Simulation summary

With r2SCAN+rVV10, we obtain for the (10-12) surface of SrMg2As2 [P-3m1] (ending in As over Mg) a surface energy of 0.91 J/m².
With r2SCAN meta-GGA, we obtain for ScPtIn [P6̄2m] a volume per atom of 19.4 Å³ per atom.